[r2SCAN+D3(BJ)-ATM] scheelite-type CaMoO4: E_f = -2.8 eV per atom [observed: formation enthalpy -1546.8 kJ/mol, or -2.6719 eV/atom (298 K)]
[r2SCAN+rVV10] Pd4 S5 Se3 (space group P3m1, trigonal) (remark: doubtful: it includes the strain energy of another functional's geometry): E_f = -0.3 eV per atom